1. Pca2_1 HfO<sub>2</sub> (001) slab in vacuum (6 cation layers), polar axis ∥ c, per 1×2 cell (52 Å²): 2 adsorbed OH⁻ (+P face), 2 adsorbed H⁺ (−P face), 1 Si_Hf (outermost cation layer, +P face): one-shot HSE06 on r2SCAN+rVV10 orbitals and geometries (remark: not checked against measurements) reaction energy for Si doping from alpha-cristobalite, expelling monoclinic-phase HfO<sub>2</sub> 0.348 eV per Si